Computed values

compound, space group, case, functional, remark, result
Ba3Ti2O7, Fmm2, -, AM05, -, CBM effective mass 1.04 m0
RhCuAl4, P4/mmm, pressurized to 6 GPa, MACE-MPA-0 (machine-learned potential), -, V/N 15.8 Å3/atom
Pb3ZrTi2O9, Pmm2, "+2% biaxial strain in the (001) plane, other dimensions held", r2SCAN, doubtful, harmonic mean of the directional hole effective masses 0.601 m0
RbAgIn2Br8, P-1, at 4 GPa, r2SCAN, -, CBM effective mass 0.40 m0
rutile vanadium dioxide, P4_2/mnm, -1% [100] uniaxial strain, PBEsol, -, magnetic moment per atom 0.33 μB per atom
CoAg2, Fm-3m, -, PBEsol, "doubtful: the average over energy may be far from the value at the Fermi level itself, and can even change the other way", "near-Fermi-level density of states (DOS, window half-width ≈ 0.2 eV) 1.764 states/eV per atom"
clinopyroxene magnesium metagermanate, -, pressurized to 3 GPa, TPSS, -, harmonic mean of the directional hole effective masses 2.056 m0
anti-Ruddlesden-Popper Ba4Sb2O, I4/mmm, "+3% strain along the [110] axis, no transverse cell relaxation", PBE+D3(BJ), -, computed lowest direct bandgap 1.000 eV